Computed values

[DFT-r2SCAN] orthorhombic NiPtGe₂ (Pmn2₁): reflectance at a wavelength of 450 nm = 50 %, reflectance at a wavelength of 550 nm = 53 %, reflectance at a wavelength of 633 nm = 54 %, reflectance at a wavelength of 650 nm = 55 %
[DFT-r2SCAN] Mg2GaAs (Cm): reflectance at a wavelength of 450 nm = 42 %, reflectance at a wavelength of 550 nm = 41 %, reflectance at a wavelength of 633 nm = 45 %, reflectance at a wavelength of 650 nm = 45 %
[DFT-r2SCAN] MgSi (Cmcm): reflectance at a wavelength of 450 nm = 52 %, reflectance at a wavelength of 550 nm = 39 %, reflectance at a wavelength of 633 nm = 36 %, reflectance at a wavelength of 650 nm = 35 %
[r2SCAN+rVV10] monoclinic La₆SbSe₅ (C2/m): reflectance at a wavelength of 450 nm = 23 %, reflectance at a wavelength of 550 nm = 19 %, reflectance at a wavelength of 633 nm = 13 %, reflectance at a wavelength of 650 nm = 14 %
[DFT-r2SCAN] rhombohedral Ca₃Cu₇Ag₂ (R3̄m): reflectance at a wavelength of 450 nm = 54 %, reflectance at a wavelength of 550 nm = 64 %, reflectance at a wavelength of 633 nm = 75 %, reflectance at a wavelength of 650 nm = 78 %
[DFT-r2SCAN] tetragonal LaCu₂Ag₂ (I4/mmm): reflectance at a wavelength of 450 nm = 51 %, reflectance at a wavelength of 550 nm = 52 %, reflectance at a wavelength of 633 nm = 69 %, reflectance at a wavelength of 650 nm = 71 %
[DFT-r2SCAN] tetragonal Ca₂Pt₄ZnGe₃ (P4̄m2): reflectance at a wavelength of 450 nm = 48 %, reflectance at a wavelength of 550 nm = 55 %, reflectance at a wavelength of 633 nm = 64 %, reflectance at a wavelength of 650 nm = 65 %
[DFT-r2SCAN] tetragonal Mg₂IrBi (P4/mmm): reflectance at a wavelength of 450 nm = 59 %, reflectance at a wavelength of 550 nm = 62 %, reflectance at a wavelength of 633 nm = 66 %, reflectance at a wavelength of 650 nm = 66 %
[r2SCAN+rVV10] orthorhombic Ca₂YRh (Amm2): reflectance at a wavelength of 450 nm = 46 %, reflectance at a wavelength of 550 nm = 52 %, reflectance at a wavelength of 633 nm = 54 %, reflectance at a wavelength of 650 nm = 56 %
[DFT-r2SCAN] orthorhombic Sc₂RhPtGa₄ (Amm2): reflectance at a wavelength of 450 nm = 49 %, reflectance at a wavelength of 550 nm = 49 %, reflectance at a wavelength of 633 nm = 55 %, reflectance at a wavelength of 650 nm = 56 %
[DFT-r2SCAN] YCuAl3 (I4mm): reflectance at a wavelength of 450 nm = 57 %, reflectance at a wavelength of 550 nm = 58 %, reflectance at a wavelength of 633 nm = 59 %, reflectance at a wavelength of 650 nm = 58 %
[DFT-r2SCAN] Sc4SnGeC (Cmcm): reflectance at a wavelength of 450 nm = 42 %, reflectance at a wavelength of 550 nm = 48 %, reflectance at a wavelength of 633 nm = 50 %, reflectance at a wavelength of 650 nm = 50 %